{"formula": "β-Si3N4", "case": "niobium-for-silicon substitution (Nb_Si), defect charge +1, conc. 1E20 cm-3, w/o free-carrier scattering, directional avg.", "xc": "r²SCAN + T-matrix and Boltzmann transport", "remark": "this method missed its lab check on dopants that give free carriers; the defect's scattering is probably a little low; may not be converged in the phonon mesh; this method makes the pure crystal's conductivity far too high", "lattice thermal conductivity at 300 K (with only the defect's force-constant change) [W/(m K)]": 116}
{"formula": "cubic BN", "case": "oxygen-for-nitrogen substitution (O_N), charge +1, defect conc. 1E20 cm-3, w/o free-carrier scattering", "xc": "HSE06 (partly with r²SCAN force constants) + T-matrix and Boltzmann transport", "remark": "the same calculation in r2SCAN missed its lab check on dopants that give free carriers; the defect's scattering is probably a little low", "lattice thermal conductivity at 300 K (free paths limited by boundaries to 20 nm) [W/(m K)]": 64.0, "lattice thermal conductivity at 300 K (free paths limited by boundaries to 100 nm) [W/(m K)]": 187, "lattice thermal conductivity at 300 K (free paths limited by boundaries to 1000 nm) [W/(m K)]": 448}
{"formula": "ZB InP", "case": "ruthenium-for-indium substitution (Ru_In), charge +1, defect conc. 1E20 cm-3, w/o free-carrier scattering", "xc": "r²SCAN + T-matrix and Boltzmann transport", "remark": "this method missed its lab check on dopants that give free carriers; the defect's scattering is probably a little low", "lattice thermal conductivity at 300 K (with only the defect's force-constant change) [W/(m K)]": 35.2}
{"formula": "zinc blende BP", "sg": "F-43m, cubic", "case": "boron monovacancy (V_B), charge -3, defect conc. 1E20 cm-3, w/o free-carrier scattering", "xc": "PBEsol (partly with r²SCAN force constants) + T-matrix and Boltzmann transport", "remark": "the same calculation in r2SCAN missed its lab check on dopants that give free carriers; from a small supercell, whose images affect the defect strongly; a lower structure may have been missed; this charge state may not be the stable one", "lattice thermal conductivity at 300 K (free paths limited by boundaries to 20 nm) [W/(m K)]": 23.6, "lattice thermal conductivity at 300 K (free paths limited by boundaries to 100 nm) [W/(m K)]": 47.7, "lattice thermal conductivity at 300 K (free paths limited by boundaries to 1000 nm) [W/(m K)]": 84.8}
{"formula": "cubic BAs", "case": "oxygen interstitial (O_i), neutral charge state", "xc": "r²SCAN + T-matrix and Boltzmann transport", "remark": "this method missed its lab check; rough, as an atom is too loosely held to be harmonic", "lattice thermal conductivity at 300 K (1e17 defects/cm³) [W/(m K)]": 1440, "lattice thermal conductivity at 300 K (1e18 defects/cm³) [W/(m K)]": 1300, "lattice thermal conductivity at 300 K (1e19 defects/cm³) [W/(m K)]": 719, "lattice thermal conductivity at 300 K (1e20 defects/cm³) [W/(m K)]": 213, "lattice thermal conductivity at 300 K (1e21 defects/cm³) [W/(m K)]": 76.8}
{"formula": "3C-SiC", "sg": "F-43m, cubic", "case": "platinum-for-silicon substitution (Pt_Si), charge +2, defect conc. 1E20 cm-3, w/o free-carrier scattering", "xc": "HSE06 (partly with r²SCAN force constants) + T-matrix and Boltzmann transport", "remark": "the same calculation in r2SCAN missed its lab check on dopants that give free carriers; the defect's scattering is probably a little low; from a small supercell, whose images affect the defect strongly", "lattice thermal conductivity at 300 K (free paths limited by boundaries to 20 nm) [W/(m K)]": 30.8, "lattice thermal conductivity at 300 K (free paths limited by boundaries to 100 nm) [W/(m K)]": 67.6, "lattice thermal conductivity at 300 K (free paths limited by boundaries to 1000 nm) [W/(m K)]": 104}
{"formula": "ZnInGaO4", "sg": "R3m", "case": "Sn on In's site, ordered model, charge +1, no free-carrier scattering, 1e20 defects/cm³", "xc": "PBEsol (partly with r²SCAN force constants) + T-matrix and Boltzmann transport", "remark": "the same calculation in r2SCAN missed its lab check on dopants that give free carriers; the defect's scattering is probably a little low; the real, disordered material conducts heat much less well", "lattice thermal conductivity at 300 K (perpendicular to c) [W/(m K)]": 24.8, "lattice thermal conductivity at 300 K (along c) [W/(m K)]": 18.3}
{"formula": "alpha-Al2O3", "case": "hydrogen-for-oxygen substitution (H_O), defect charge +1, conc. 1E20 cm-3, w/o free-carrier scattering, directional avg.", "xc": "r²SCAN + T-matrix and Boltzmann transport", "remark": "this method missed its lab check on dopants that give free carriers", "lattice thermal conductivity at 300 K (with only the defect's mass change) [W/(m K)]": 39.1}
{"formula": "cubic MgO (magnesium oxide)", "sg": "Fm-3m, cubic", "case": "carbon-for-magnesium substitution (C_Mg), defect charge -2, 2S = 2, off-center C (vacancy-interstitial-like geometry), n_def = 1×10²⁰ cm⁻³, phonon-carrier scattering not included", "xc": "r²SCAN + T-matrix and Boltzmann transport", "remark": "this method missed its lab check on dopants that give free carriers; the defect's scattering is probably a little low; leaves out scattering by the defect's spin or reorientation", "lattice thermal conductivity at 300 K (with only the defect's force-constant change) [W/(m K)]": 31.6}
{"formula": "hexagonal GaN", "case": "hafnium-for-gallium substitution (Hf_Ga), defect charge +1, conc. 1E20 cm-3, w/o free-carrier scattering, directional avg.", "xc": "PBEsol (partly with r²SCAN force constants) + T-matrix and Boltzmann transport", "remark": "the same calculation in r2SCAN missed its lab check on dopants that give free carriers; the defect's scattering is probably a little low; from a small supercell, whose images affect the defect strongly", "lattice thermal conductivity at 300 K (free paths limited by boundaries to 20 nm) [W/(m K)]": 16.3, "lattice thermal conductivity at 300 K (free paths limited by boundaries to 100 nm) [W/(m K)]": 35.2, "lattice thermal conductivity at 300 K (free paths limited by boundaries to 1000 nm) [W/(m K)]": 60.7}
{"formula": "wurtzite BeO", "case": "magnesium-for-beryllium substitution (Mg_Be), charge state 0, defect concentration 1×10²⁰ cm⁻³, orientational average", "xc": "PBEsol (partly with r²SCAN force constants) + T-matrix and Boltzmann transport", "remark": "the same calculation in r2SCAN missed its lab check", "lattice thermal conductivity at 300 K (free paths limited by boundaries to 20 nm) [W/(m K)]": 46.3, "lattice thermal conductivity at 300 K (free paths limited by boundaries to 100 nm) [W/(m K)]": 103, "lattice thermal conductivity at 300 K (free paths limited by boundaries to 1000 nm) [W/(m K)]": 165}
{"formula": "zinc blende AlAs", "sg": "F-43m, cubic", "case": "nitrogen-for-arsenic substitution (N_As), defect conc. 1E20/cm³, charge 0", "xc": "PBEsol (partly with r²SCAN force constants) + T-matrix and Boltzmann transport", "remark": "the same calculation in r2SCAN missed its lab check", "lattice thermal conductivity at 300 K (free paths limited by boundaries to 20 nm) [W/(m K)]": 5.87, "lattice thermal conductivity at 300 K (free paths limited by boundaries to 100 nm) [W/(m K)]": 12.2, "lattice thermal conductivity at 300 K (free paths limited by boundaries to 1000 nm) [W/(m K)]": 24.7}